{"compound": "La3Au3Bi4", "space_group": "I-43d", "method": "r2SCAN+rVV10", "n(Bi 6s) per atom summed over filled states": 1.7, "occupied Bi 6s band centre relative to the VBM [eV]": -10.74, "n(Bi 6p) per atom summed over filled states": 3.6, "occupied Bi 6p band centre relative to the VBM [eV]": -2.23}
{"compound": "AsCTiV", "space_group": "P6₃mc", "method": "r2SCAN meta-GGA", "n(As 4s) per atom summed over filled states": 1.6, "As 4s-band center vs. EF (occupied states) [eV]": -11.58, "n(As 4p) per atom summed over filled states": 3.7, "As 4p-band center vs. EF (occupied states) [eV]": -3.78}
{"compound": "Pd14SnSb", "space_group": "P4/mmm", "method": "r2SCAN meta-GGA", "n(Pd 4d) per atom summed over filled states": 9.3, "Pd 4d-band center vs. EF (occupied states) [eV]": -2.56, "n(Sn 5s) per atom summed over filled states": 1.3, "Sn 5s-band center vs. EF (occupied states) [eV]": -8.30, "n(Sn 5p) per atom summed over filled states": 2.4, "Sn 5p-band center vs. EF (occupied states) [eV]": -4.31}
{"compound": "C₃N₃Ra₃Rh", "space_group": "P6₃/m", "method": "r2SCAN meta-GGA", "n(Rh 4d) per atom summed over filled states": 8.1, "occupied Rh 4d band centre relative to the VBM [eV]": -3.28, "n(C 2p) per atom summed over filled states": 2.7, "occupied C 2p band centre relative to the VBM [eV]": -5.82, "n(N 2p) per atom summed over filled states": 3.9, "occupied N 2p band centre relative to the VBM [eV]": -5.46}
{"compound": "AlFeMn₂", "space_group": "P4mm", "method": "r2SCAN meta-GGA", "n(Mn 3d) per atom summed over filled states": 5.7, "Mn 3d-band center vs. EF (occupied states) [eV]": -2.70, "n(Fe 3d) per atom summed over filled states": 6.8, "Fe 3d-band center vs. EF (occupied states) [eV]": -2.70, "n(Al 3p) per atom summed over filled states": 2.6, "Al 3p-band center vs. EF (occupied states) [eV]": -3.88}
{"compound": "Ge₂Na₄PbSe₆", "space_group": "C2", "method": "r2SCAN+rVV10", "n(Pb 6s) per atom summed over filled states": 2.0, "occupied Pb 6s band centre relative to the VBM [eV]": -6.98, "n(Pb 6p) per atom summed over filled states": 1.6, "n(Ge 4s) per atom summed over filled states": 1.3, "occupied Ge 4s band centre relative to the VBM [eV]": -9.34, "n(Ge 4p) per atom summed over filled states": 2.4}
{"compound": "Au₂BaGaSn", "space_group": "P4/nmm", "method": "r2SCAN meta-GGA", "n(Ga 4p) per atom summed over filled states": 2.4, "Ga 4p-band center vs. EF (occupied states) [eV]": -2.83, "n(Sn 5s) per atom summed over filled states": 1.7, "Sn 5s-band center vs. EF (occupied states) [eV]": -7.29, "n(Sn 5p) per atom summed over filled states": 3.2, "Sn 5p-band center vs. EF (occupied states) [eV]": -2.70}
{"compound": "CsGeKSSe₂", "space_group": "C2/m", "method": "r2SCAN+rVV10", "n(Ge 4p) per atom summed over filled states": 2.2, "n(Se 4p) per atom summed over filled states": 4.9, "occupied Se 4p band centre relative to the VBM [eV]": -1.02, "n(S 3p) per atom summed over filled states": 4.7, "occupied S 3p band centre relative to the VBM [eV]": -2.43}
{"compound": "Br₄LiSc", "space_group": "P2/m", "method": "r2SCAN+rVV10", "n(Sc 3d) per atom summed over filled states": 1.5, "n(Br 4p) per atom summed over filled states": 5.5, "occupied Br 4p band centre relative to the VBM [eV]": -1.64}
{"compound": "KO₃Pd₂", "space_group": "R3̄m", "method": "r2SCAN meta-GGA", "n(K 3p) per atom summed over filled states": 6.0, "occupied K 3p band centre relative to the VBM [eV]": -13.77, "n(Pd 4d) per atom summed over filled states": 8.4, "occupied Pd 4d band centre relative to the VBM [eV]": -3.12, "n(O 2p) per atom summed over filled states": 4.9, "occupied O 2p band centre relative to the VBM [eV]": -4.54}
{"compound": "Rb3TlAs2", "space_group": "Ibam", "method": "r2SCAN+rVV10", "n(Rb 4p) per atom summed over filled states": 6.0, "occupied Rb 4p band centre relative to the VBM [eV]": -11.98, "n(Tl 6s) per atom summed over filled states": 1.3, "occupied Tl 6s band centre relative to the VBM [eV]": -5.93, "n(Tl 6p) per atom summed over filled states": 1.8, "n(As 4s) per atom summed over filled states": 1.7}
{"compound": "AlCu₂Ni₅", "space_group": "Pbam", "method": "r2SCAN meta-GGA", "n(Ni 3d) per atom summed over filled states": 8.9, "Ni 3d-band center vs. EF (occupied states) [eV]": -1.78, "n(Cu 3d) per atom summed over filled states": 9.7, "Cu 3d-band center vs. EF (occupied states) [eV]": -3.26, "n(Al 3p) per atom summed over filled states": 2.6, "Al 3p-band center vs. EF (occupied states) [eV]": -4.34}